Within HSE06, the O-site F dopant in a-InGaZnO4 (averaged over 3 sites where the replaced O was coordinated by 3 In and 1 Ga) (remark: a learned potential made the glass; not checked against measurements; some of the neutral vacancies are shallow in r2SCAN, and may ionise in a larger cell) is found to have a Fermi level, counted upwards from the conduction band minimum, at which the ion takes two electrons and parts into a neutral O vacancy and a distant ion (charge +1) of 0.70 eV.